Calculated properties

the gas-phase dissociation SiFBrI⁺ → SiFI⁺ + Br / ωB97M-V//ωB97X-D3(BJ) (remark: not checked against measurements) / E_diss at 0 K 3.76 eV
hydroxylated α-cristobalite SiO2(101) (4.9 OH/nm², single silanols), etch step (*CH2)SiF2(CH3) + HF(g) + NH3(g) → *CH3 + NH3(g) + SiF3(CH3)(g) (HF breaking the last Si-C back bond, with NH3 as the proton's relay), 1.63 nm² cell / HSE06-D3(BJ)//r2SCAN+rVV10 (remark: the saddle covers only a later part of the step) / theoretical Eg of the thin slab at the TS, surface states included 5.49 eV
amorphous indium gallium zinc oxide with an atomic ratio of In:Ga:Zn = 5:1:6, Zn atom (bonded to 4 O at 1.93 to 2.04 Å), defect-free, quenched sample 4 / r2SCAN meta-GGA (remark: such values missed their lab check; a learned potential made the glass) / zinc-67 quadrupolar coupling C_Q -19.7 MHz / electric-field-gradient (EFG) asymmetry η 0.76
low-density amorphous structure of InGaZnO4 at 5.24 grams per cubic centimetre, Ga atom (bonded to 4 O; 3.27 Å from the defect) at an O vacancy holding one H (charge -1; as H on metal; the missing O was bonded to 1 Ga and 2 Zn; nearest metals Zn at 1.3 Å, Zn at 1.6 Å, Ga at 1.7 Å, In at 3.1 Å and Zn at 3.5 Å) / r2SCAN meta-GGA (remark: not checked against measurements; a learned potential made the glass; metals trap two of the electrons, and in HSE06 such forms are almost never as stable as charge +1; without the cell's charged background, about 0.2 eV higher per unit of positive charge; with the core hole its sign may differ) / Ga 1s BE shift (initial state only) vs. mean Ga BE of the defect-free film -0.26 eV / Ga 1s binding energy shift without final-state effects, relative to the same atom in the absence of the defect -0.09 eV
amorphous HfO2 surface with an OH density of 6.7 nm⁻², reaction triazole → C2H2N3* + H* (by N-H scission; triazole = 1,2,4-triazole), 1.19 nm² cell / r2SCAN+rVV10 (remark: this method missed its lab check on barriers; one patch of a glass that a learned potential made) / activation barrier from the adsorbed state 0.42 eV / apparent barrier (transition state vs. separated reactants) -1.09 eV
the reaction SiF(CH3)3* → Si(CH3)3* + F* on Mo(110) / harmonic transition-state theory on optB88-vdW//rev-vdW-DF2 (remark: the same calculation in rev-vdW-DF2 missed its lab check on barriers) / log10 k_fwd (s⁻¹) at 200 °C 3.5 / log10 k_fwd (s⁻¹) at 300 °C 4.8 / log10 k_fwd (s⁻¹) at 400 °C 5.7 / log10 of the reverse rate constant in s⁻¹ at 300 °C, per site at unit coverages 2.5 / log10 of the reaction probability per gas-surface collision at 300 °C -5.7
SiH2Cl2 adsorbed on amorphous Si2N2O with 1.7 NH2, 3.4 OH and 3.4 NH per nm², coverage 0.85 per nm², intact / r2SCAN+rVV10 (remark: one small patch, and a learned potential made the glass; the surface is metastable, as it has a lower form) / N-H(surf)···Cl hydrogen bond length (shortest, H···Cl) 2.49 Å / largest Δd(Si-Cl) on adsorption 0.022 Å / largest Δd(Si-H) on adsorption -0.009 Å
F on O's site in amorphous In2O3, at an O site originally bonded to In at 2.13 Å, In at 2.14 Å, In at 2.31 Å, In at 2.34 Å, Fermi level at the conduction band minimum, against ½F2 and ½O2 / DD-PBE0 (remark: a learned potential made the glass; not checked against measurements; one site in one model) / formation energy of the defect in the +1 charge state -0.92 eV
magnesium oxide (MgO), point defect Mn_Mg, neutral, 5 unpaired electrons, 1e20 defects/cm³ / r2SCAN + T-matrix and Boltzmann transport (remark: this method missed its lab check; leaves out scattering by the defect's spin or reorientation) / relative reduction in κph (300 K) 15 % / increase in inverse thermal conductivity at 300 K 3.3 m K/kW
bare Cu(111), surface Cu atom (bonded to 9 Cu, and to O of the adsorbate; 0.1 Å above the adsorbate-free surface's top heavy atom) beside intact adsorbed tBuCOOH, coverage 1.14 per nm² / PBEsol ΔSCF on r2SCAN+rVV10 geometries (remark: its lab check passed, but had no case like this) / EB(Cu 2p3/2) (EF = 0, calibrated to one experimental line) 932.47 eV / XPS chemical shift of Cu 2p3/2 from the substrate component -0.34 eV
gas-phase reaction Al(C2H5)2(MeCp) → Al(C2H5)(MeCp) + C2H5 / RPBE//PBE0-D3(BJ) (remark: not checked against measurements) / ΔH_298K of reaction 236.0 kJ mol⁻¹
C36 NbZn2 / rev-vdW-DF2 (remark: not checked against measurements) / heat of formation -0.16 eV atom⁻¹
clean InP(111)A-(2×2) surface, reaction Zn(C2H5)2(g) → ZnC2H5* + C2H5* (dissociative adsorption; ZnC2H5 goes to the P atom and C2H5 to the In atom) at two bonded surface atoms (bare In and bare P), 1.80 nm² cell / HSE06-D3(BJ)//r2SCAN+rVV10 (remark: r2SCAN+rVV10 missed its lab check on barriers) / activation energy from the adsorbed state 0.11 eV / apparent activation energy (TS relative to the separated reactants) -0.78 eV / reverse barrier 1.59 eV / ΔE‡_overall, largest rise from any state to a subsequent one 0.11 eV
gas-phase dissociative ionization e⁻ + HfI(NMe2)3 → Hf(NMe2)3 + I⁺ + 2 e⁻ / B2GP-PLYP-D3(BJ)//ωB97X-D3(BJ) (remark: not checked against measurements; includes a large, rough spin-orbit shift) / thermochemical reaction threshold ΔE(0 K) 14.70 eV
the reaction Ir(C2H4)2(Cp)* → Ir(cyclo[CCHCHCHCH])(C2H4)2* + H* on Si-terminated IrSi(011) (axes b < a < c) / harmonic transition-state theory on r2SCAN+rVV10//rev-vdW-DF2 (remark: the same calculation in rev-vdW-DF2 missed its lab check on barriers; an adsorbed state has a lower form, perhaps behind a barrier) / log10 k_fwd (s⁻¹) at 200 °C 7.9 / log10 k_fwd (s⁻¹) at 300 °C 8.6 / log10 k_fwd (s⁻¹) at 400 °C 9.2
amorphous indium gallium zinc oxide with an atomic ratio of In:Ga:Zn = 1:1:2, Zn atom (bonded to 4 O; 2.96 Å from the defect) at an O vacancy holding one H (charge -1; as H on metal; the missing O was bonded to 2 In and 2 Zn; nearest metals In at 1.7 Å, Zn at 1.9 Å, Zn at 2.0 Å, Zn at 2.6 Å and Zn at 3.3 Å) / r2SCAN meta-GGA (remark: such values missed their lab check; a learned potential made the glass; it may ionize in a larger cell; metals trap two of the electrons, and in HSE06 such forms are almost never as stable as charge +1; includes a lasting rearrangement of the glass) / zinc-67 quadrupolar coupling C_Q 19.7 MHz / electric-field-gradient (EFG) asymmetry η 0.72